DFT results

*CoI2 → *CoI + *I over Co(0001) / r2SCAN+rVV10//rev-vdW-DF2 (remark: this method puts whole depositions too far uphill) / reaction energy (each species adsorbed separately): 0.02 eV
surface reaction CoCl2(ads) + H(ads) → CoCl(ads) + HCl(ads) on Co/Si-terminated CoSi2(110) / RPBE//rev-vdW-DF2 (remark: this method puts whole depositions too far uphill) / reaction energy (each species adsorbed separately): 0.16 eV
dissociation of adsorbed SiF2 into adsorbed SiF and F on Si-precovered Mo(110) (14.3 Si atoms per nm²), 1.12 nm² surface supercell / RPBE//rev-vdW-DF2 (remark: not checked against measurements) / reaction energy (each species adsorbed separately): 0.11 eV
*CH2C(O)CHNCH2O → *CH2NCHC(CH2)O + *O over Cu(111) / optB88-vdW//rev-vdW-DF2 (remark: not checked against measurements) / reaction energy (each species adsorbed separately): 0.68 eV
*AlHF → *AlH + *F over Ir(111) / RPBE//rev-vdW-DF2 (remark: this method puts whole depositions too far uphill; a bond is so stretched that an adsorbate may be little more than its pieces) / reaction energy (each species adsorbed separately): 2.51 eV
bare W(110) surface, reaction SiH3(NSi2H6) → Si3NH7* + H* + H* (in which further bonds part too), 1.13 nm² surface unit cell / rev-vdW-DF2//r2SCAN+rVV10 (remark: not checked against measurements; other bonds change too; the path is probably at a poor site) / reaction energy (from the separated reactants to the adsorbed products): -4.85 eV
reaction Al(CH3)* + H* → Al* + CH4* on Al-terminated γ-TiAl(110) / r2SCAN+rVV10//rev-vdW-DF2 (remark: this method puts whole depositions too far uphill; the slab's lower magnetic state isn't used) / reaction energy (each species adsorbed separately): 1.15 eV
reaction CCHCHCHC* + O* → CCHCHCC* + OH* on the Rh(211) surface / r2SCAN+rVV10//rev-vdW-DF2 (remark: not checked against measurements; the slab's lower magnetic state isn't used) / reaction energy (each species adsorbed separately): 0.17 eV
a-Si:H with 10 at.% H (H12Si108 model), reaction Si-Si + H2O → Si-OH + H-Si of one molecule with one Si-Si bond, one typical site, d(Si–Si) = 2.35 Å, attacked Si bound to 4 Si, leaving Si to 4 Si, ∠(attacked–leaving–neighbor) = 98°, 100°, 102° / rev-vdW-DF2 on r2SCAN+rVV10 geometries (remark: the same calculation in r2SCAN+rVV10 missed its lab check on reaction energies; a learned potential made the glass; some cells of the glass have a lower form) / reaction energy (from the free gas and the empty glass, negative if favourable): 0.62 eV
reaction Al(N(CH3)2)(MeCp)* → Al(N(CH3)2)* + (MeCp)* on Al/Sc-terminated Al3Sc(111) / RPBE//rev-vdW-DF2 (remark: this method puts whole depositions too far uphill) / reaction energy (each species adsorbed separately): -0.54 eV
the reaction Ru(CO)3* → Ru(CO)2* + CO* on Ru(10-15) / rev-vdW-DF2 (remark: this method puts whole depositions too far uphill) / reaction energy (each species adsorbed separately): -0.32 eV
the reaction AlHF2* → AlF2* + H* on Al/Ir-terminated IrAl(110) / RPBE//rev-vdW-DF2 (remark: this method puts whole depositions too far uphill; a bond is so stretched that an adsorbate may be little more than its pieces) / reaction energy (each species adsorbed separately): 0.03 eV
amorphous Al2O3 with 7.2 OH per nm², reaction O-H* + Ru(EtCp)2 → O-Ru(EtCp)* + EtCpH (Ru(EtCp)2 = bis(ethylcyclopentadienyl)ruthenium) at a full inhibitor layer of (dimethylamino)trimethylsilane (bound by SiMe3(NMe2) + H* → SiC3H9* + C2H7N; 2.7 per nm²), less one molecule per cell,, 1.11 nm² cell / optB88-vdW//r2SCAN+rVV10 (remark: not checked against measurements; one patch of a glass that a learned potential made; the slab has a lower form) / reaction energy (from the separated reactants to the adsorbed products): 0.24 eV / reaction energy (from the separated reactants to the separated products): 1.59 eV
amorphous HfO2 with 6.7 OH per 100 Å² of surface, reaction [C2H5S]* + HfCp(NMe2)3 → NMe2* + [C2H5S]Hf(C5H5)(NMe2)2 (HfCp(NMe2)3 = (cyclopentadienyl)tris(dimethylamido)hafnium) at a full inhibitor layer of ethanethiol (bound by EtSH + OH* → C2H5S* + H2O; 3.3 per nm²), less one molecule per cell,, 1.19 nm² surface unit cell / r2SCAN+rVV10 (remark: not checked against measurements; one patch of a glass that a learned potential made) / reaction energy (from the separated reactants to the adsorbed products): -0.92 eV
clean TiN(100), reaction Ru(tmm)(CO)3 → Ru(tmm)(CO)2* + CO* (Ru(tmm)(CO)3 = tricarbonyl(trimethylenemethane)ruthenium), 1.16 nm² surface unit cell / optB88-vdW//r2SCAN+rVV10 (remark: not checked against measurements) / reaction energy (from the separated reactants to the adsorbed products, with the surface annealed): -1.33 eV
reaction Al(N(CH3)2)2(iPr-amd)* → Al(N(CH3)2)2* + iPr-amd* on Al/Ni-terminated NiAl(110), iPr-amd: N,N'-diisopropylacetamidinate / optB88-vdW//rev-vdW-DF2 (remark: this method puts whole depositions too far uphill) / reaction energy (each species adsorbed separately): 0.01 eV
amorphous SiO2 with 4.1 OH per 100 Å² of surface, reaction O-H* + Mo(NMe2)4 → O-Mo(NMe2)3* + HNMe2 (Mo(NMe2)4 = tetrakis(dimethylamido)molybdenum) at a full inhibitor layer of (dimethylamino)trimethylsilane (bound by SiMe3(NMe2) + H* → SiC3H9* + C2H7N; 2.8 per nm²), less one molecule per cell,, 1.45 nm² surface unit cell / optB88-vdW//r2SCAN+rVV10 (remark: not checked against measurements; one patch of a glass that a learned potential made; the slab has a lower form) / reaction energy (from the separated reactants to the separated products): -0.41 eV
the reaction Ni(Me-amd)* + H* → Ni* + HMe-amd* on Ni(111), HMe-amd: N,N'-dimethylacetamidine, Me-amd: N,N'-dimethylacetamidinate / r2SCAN+rVV10//rev-vdW-DF2 (remark: this method puts whole depositions too far uphill) / reaction energy (each species adsorbed separately): 0.63 eV
AlN(0001) with 3/4 ML NH2 and 1/4 ML NH3 on the top-layer Al atoms, reaction Mo(MeCp)(CO)2(NO) → Mo(MeCp)(CO)(NO)* + CO (Mo(MeCp)(CO)2(NO) = dicarbonyl(methylcyclopentadienyl)(nitrosyl)molybdenum), 1.00 nm² surface unit cell / rev-vdW-DF2//r2SCAN+rVV10 (remark: not checked against measurements; the polar slab has an unscreened field) / reaction energy (from the separated reactants to the adsorbed products): 0.64 eV / reaction energy (from the separated reactants to the separated products): 0.83 eV / desorption energy of the gaseous product: 0.18 eV
Si(110):H, reaction SiH3(g) + H* → SiH4(g) (abstraction by a radical) at a surface Si atom, surface cell area 1.25 nm² / HSE06-D3(BJ)//r2SCAN+rVV10 (remark: not checked against measurements) / reaction energy (from the separated reactants to the separated products): -0.55 eV / reaction energy (from the separated reactants to the adsorbed products, before desorption): -0.78 eV / desorption energy of the gaseous product: 0.23 eV
elementary step Ni(CH2CHCH2)* → Ni(CH2CHCH)* + H* on the Ni-terminated (100) surface of δ-Ni2Si (axes b < a < c) / r2SCAN+rVV10//rev-vdW-DF2 (remark: this method puts whole depositions too far uphill) / reaction energy (each species adsorbed separately): 0.52 eV
surface reaction CH2NH_ads → CH2_ads + NH_ads at the Al-terminated (001) surface of θ-CuAl2 / optB88-vdW//rev-vdW-DF2 (remark: not checked against measurements) / reaction energy (each species adsorbed separately): -1.02 eV
reaction Ni(dmap)* + H* → Ni* + Hdmap* on Si-terminated NiSi2(111), Hdmap: 1-dimethylamino-2-propanol, dmap: 1-dimethylamino-2-propoxide / r2SCAN+rVV10//rev-vdW-DF2 (remark: this method puts whole depositions too far uphill) / reaction energy (each species adsorbed separately): 1.45 eV
reaction Ti(N(CH3)2)* → Ti* + N(CH3)2* on Si-terminated C54-TiSi2(111) / r2SCAN+rVV10//rev-vdW-DF2 (remark: this method puts whole depositions too far uphill) / reaction energy (each species adsorbed separately): 0.37 eV